Formula; Space group; System; Functional; Mean atomic volume [Å^3/atom]
Co3Ni3Cu2; Pmm2; -1% biaxial strain in the (100) plane; EAM (force field); 11
trigonal NaAsSeTe; P3m1; -; PET-OMAD-S+D3(BJ) (machine-learned potential); 32